When CsRbAs2O4 (Pmc21) is calculated with r2SCAN, the average bond length from Cs to its 8 closest atoms is 3.150 angstrom.
We ran r2SCAN on Cs3RbGa4S8 (C2) and found that its average bond length from Cs to its 8 closest atoms is 3.702 angstrom and its average bond length from Rb to its 8 closest atoms is 3.667 angstrom.